First-principles data

With DFT (PBE), we obtain for NaLaO2 (R-3m) a net magnetization of 0.00 μB per atom.